DFT results

- gas-phase electron-impact dissociative ionization e + RuF(CO) → RuF⁺ + CO + 2e: PBE0-D3(BJ)//ωB97X-D3(BJ) (remark: not checked against measurements) thermochemical onset at 0 K 10.39 eV
- amorphous form of In2O3, O atom (bonded to 4 In; 2.38 Å from the defect) at an O vacancy holding two H (charge 0; as two H on metals; the missing O was bonded to 4 In; nearest metals In at 2.0 Å, In at 2.2 Å, In at 2.3 Å, In at 2.6 Å and In at 3.7 Å): r2SCAN (remark: not checked against measurements; a learned potential made the glass; with the core hole its sign may differ) O 1s binding energy shift in the initial-state approximation, relative to the O mean in the pristine film 0.04 eV, defect-induced initial-state shift in the O 1s binding energy of the same atom 0.10 eV
- reaction [CdF(H2O)5]⁺ + F⁻ ⇌ [CdF2(H2O)4] + H2O in aqueous solution: r2SCAN-D4/SMD//B3LYP-D4 with no outer waters (remark: the same calculation in ωB97M-V/SMD missed its lab check; the method's mean absolute error on like measurements is 8.8 log units) base-10 logarithm of the binding constant K at 25 °C 10.7
- hafnon (HfSiO4), N–vacancy defect pair (N(O)–V(O)), charge +2, spin 1/2, about Cs symmetry, nucleus: Si with 3 O at 1.63 Å and 1 N at 1.77 Å, 1.77 Å from the atom with the most spin: HSE06 (remark: the isotropic part lacks core polarization) ²⁹Si isotropic hyperfine coupling constant 31.5 MHz, ²⁹Si anisotropic hyperfine parameter b (with A∥ = a + 2b) 0.96 MHz